Task: estimate the transition-state theory on rev-vdW-DF2//r2SCAN+rVV10 result for the reaction Ti(NMe2)4 → C8H23N4Ti* + H* (by C-H scission; Ti(NMe2)4 = tetrakis(dimethylamido)titanium) on clean molybdenum (110) surface (in-plane cell area 1.12 nm², pressure of the gas 10 Pa) (remark: this method missed its lab check on sticking probabilities).
Answer: log10(net TOF / s⁻¹) at 150 °C, without competing reactions 4.2, log10(net TOF / s⁻¹) at 250 °C, without competing reactions 4.2, log10(net TOF / s⁻¹) at 350 °C, without competing reactions 4.1 and log10(net TOF / s⁻¹) at 450 °C, without competing reactions 4.1

Q: What does transition-state theory on optB88-vdW//r2SCAN+rVV10 give for the reaction N-H* + GeH4 → N-GeH3* + H2 on amorphous Si₃N₄ film surface with NH₂ and NH site densities of 4.3 and 4.3 nm⁻², respectively (in-plane cell area 1.16 nm², pressure of the gas 10 Pa) (remark: r2SCAN+rVV10 missed its lab check on sticking probabilities; its edge-sharing tetrahedra may be unusually reactive; one patch of a glass that a learned potential made; the slab has a lower form)?
A: The log10(net TOF / s⁻¹) at 150 °C, without competing reactions is -17.2, the log10(net TOF / s⁻¹) at 250 °C, without competing reactions is -13.8, the log10(net TOF / s⁻¹) at 350 °C, without competing reactions is -11.4 and the log10(net TOF / s⁻¹) at 450 °C, without competing reactions is -9.7.

Q: What does transition-state theory on r2SCAN+rVV10 give for the reaction [C5HF6O2]* + HfCp(NMe2)3 → NMe2* + [C5HF6O2]Hf(C5H5)(NMe2)2* (HfCp(NMe2)3 = (cyclopentadienyl)tris(dimethylamido)hafnium) at a full inhibitor layer of hexafluoroacetylacetone (enol) (bound by Hhfac → C5HO2F6* + ½ H2; 2.5 per nm²) on bare Ru(0001) (1.57 nm² cell, gas at 10 Pa) (remark: not checked against measurements; from a constrained structure, not a true saddle; the final products' energy is unknown; with estimated vibrations)?
A: The log10(net TOF / s⁻¹) at 150 °C, without competing reactions is -44.0, the log10(net TOF / s⁻¹) at 250 °C, without competing reactions is -36.9 and the log10(net TOF / s⁻¹) at 350 °C, without competing reactions is -32.1.

Q: What does transition-state theory on HSE06-D3(BJ)//r2SCAN+rVV10 give for the reaction aniline → NHPh* + H* (by N-H scission) on OH-terminated a-MoO₃ (4.1 OH/nm²) as a model for molybdenum native oxide (in-plane cell area 1.46 nm², pressure of the gas 10 Pa) (remark: r2SCAN+rVV10 missed its lab check on sticking probabilities; a spin crossing wasn't calculated; an electron probably moves on adsorption; its electronic state is in doubt; one patch of a glass that a learned potential made; the adsorbed molecule is an ion; the path was followed in a higher electronic state; the product can fall back, so it assumes a further step that takes 1 s; with estimated vibrations)?
A: The log10(net TOF / s⁻¹) at 150 °C, without competing reactions is -11.4, the log10(net TOF / s⁻¹) at 250 °C, without competing reactions is -9.9, the log10(net TOF / s⁻¹) at 350 °C, without competing reactions is -10.3 and the log10(net TOF / s⁻¹) at 450 °C, without competing reactions is -10.8.

Task: estimate the transition-state theory on rev-vdW-DF2//r2SCAN+rVV10 result for the reaction O-[C3H9Si]* + MoOCl4 → O-MoOCl3* + [C3H9Si]Cl at a full inhibitor layer of (dimethylamino)trimethylsilane (bound by SiMe3(NMe2) + H* → SiC3H9* + C2H7N; 2.7 per nm²), less one molecule per cell, on amorphous Al₂O₃ surface bearing 7.2 OH groups per nm² (in-plane cell area 1.11 nm², pressure of the gas 10 Pa) (remark: not checked against measurements; one patch of a glass that a learned potential made; the slab has a lower form; with estimated vibrations).
Answer: log10(net TOF / s⁻¹) at 250 °C, without competing reactions -3.7, log10(net TOF / s⁻¹) at 400 °C, without competing reactions -3.0 and log10(net TOF / s⁻¹) at 550 °C, without competing reactions -2.5

Q: What does transition-state theory on rev-vdW-DF2//r2SCAN+rVV10 give for the reaction O-[C4H12NSi]* + MoO2Cl2 → O-MoOCl2(O[C4H12NSi])* at a full inhibitor layer of bis(dimethylamino)dimethylsilane (bound by SiMe2(NMe2)2 + H* → SiC4H12N* + C2H7N; 2.1 per nm²) on amorphous SiO2 with 4.1 OH per nm² (1.45 nm² cell, gas at 10 Pa) (remark: not checked against measurements; one patch of a glass that a learned potential made; the product can fall back, so it assumes a further step that takes 1 s; the slab has a lower form; with estimated vibrations)?
A: The log10(net TOF / s⁻¹) at 250 °C, without competing reactions is -13.2, the log10(net TOF / s⁻¹) at 400 °C, without competing reactions is -12.2 and the log10(net TOF / s⁻¹) at 550 °C, without competing reactions is -12.5.

Q: What does transition-state theory on r2SCAN+rVV10 give for the reaction Hf(OiPr)4 → Hf(OiPr)3* + OiPr* (Hf(OiPr)4 = tetraisopropoxohafnium) at a full inhibitor layer of acetic acid (bound by AcOH → C2H3O2* + ½ H2; 7.4 per nm²), less one molecule per cell, on clean tungsten (110) surface (in-plane cell area 1.48 nm², pressure of the gas 10 Pa) (remark: not checked against measurements; a higher saddle may lie on the way; the inhibitors move aside, over an unknown barrier; the product can fall back, so it assumes a further step that takes 1 s; with estimated vibrations)?
A: The log10(net TOF / s⁻¹) at 150 °C, without competing reactions is -38.4, the log10(net TOF / s⁻¹) at 250 °C, without competing reactions is -32.5 and the log10(net TOF / s⁻¹) at 350 °C, without competing reactions is -30.1.

Task: estimate the transition-state theory on HSE06-D3(BJ)//r2SCAN+rVV10 result for the reaction O-H* + HfCpCl3 → O-HfCl3* + CpH (HfCpCl3 = trichloro(cyclopentadienyl)hafnium) at a full inhibitor layer of (dimethylamino)trimethylsilane (bound by SiMe3(NMe2) + H* → SiC3H9* + C2H7N; 2.5 per nm²) on amorphous HfO₂ surface bearing 6.7 OH groups per nm² (in-plane cell area 1.19 nm², pressure of the gas 10 Pa) (remark: not checked against measurements; one patch of a glass that a learned potential made; with estimated vibrations).
Answer: log10(net TOF / s⁻¹) at 150 °C, without competing reactions -12.1, log10(net TOF / s⁻¹) at 250 °C, without competing reactions -10.2 and log10(net TOF / s⁻¹) at 350 °C, without competing reactions -8.8

Q: What does transition-state theory on optB88-vdW//r2SCAN+rVV10 give for the reaction Mo(PhEt)2 → C16H19Mo* + H* (by C-H scission, on the surface's metal atoms; Mo(PhEt)2 = bis(ethylbenzene)molybdenum) at a full inhibitor layer of butylphosphonic acid (bound by BuPO3H2 → PC4H10O3* + ½ H2; 5.6 per nm²) on pristine (100) surface of TiN (in-plane cell area 1.78 nm², pressure of the gas 10 Pa) (remark: not checked against measurements; a surface atom is drawn up, over an unknown barrier; from a constrained structure, not a true saddle; its electronic state is in doubt; the final products' energy is unknown; with estimated vibrations)?
A: The log10(net TOF / s⁻¹) at 150 °C, without competing reactions is -94.7, the log10(net TOF / s⁻¹) at 250 °C, without competing reactions is -77.0 and the log10(net TOF / s⁻¹) at 350 °C, without competing reactions is -64.9.

Task: estimate the transition-state theory on HSE06-D3(BJ)//r2SCAN+rVV10 result for the reaction O-H* + Ru(EtCp)(NC4H4) → O-Ru(NC4H4)* + EtCpH (Ru(EtCp)(NC4H4) = (ethylcyclopentadienyl)(pyrrolyl)ruthenium) on hydroxylated monoclinic ZrO₂(1̄11) with 4.5 bridging OH nm⁻² (in-plane cell area 1.33 nm², pressure of the gas 10 Pa) (remark: r2SCAN+rVV10 missed its lab check on sticking probabilities; a higher saddle may lie on the way; an upper limit; with estimated vibrations).
Answer: log10(net TOF / s⁻¹) at 150 °C, without competing reactions -15.9, log10(net TOF / s⁻¹) at 250 °C, without competing reactions -9.6, log10(net TOF / s⁻¹) at 350 °C, without competing reactions -5.9 and log10(net TOF / s⁻¹) at 450 °C, without competing reactions -4.7

Task: estimate the transition-state theory on rev-vdW-DF2//r2SCAN+rVV10 result for the reaction HfCl4 → HfCl3* + Cl* at a full inhibitor layer of diethyl sulfide (bound by Et2S → C4H9S* + ½ H2; 2.7 per nm²), less one molecule per cell, on bare Cu(111) (1.48 nm² cell, gas at 10 Pa) (remark: not checked against measurements; the inhibitors move aside, over an unknown barrier; the product can fall back, so it assumes a further step that takes 1 s; with estimated vibrations).
Answer: log10(net TOF / s⁻¹) at 150 °C, without competing reactions -1.8, log10(net TOF / s⁻¹) at 250 °C, without competing reactions -3.6 and log10(net TOF / s⁻¹) at 350 °C, without competing reactions -5.0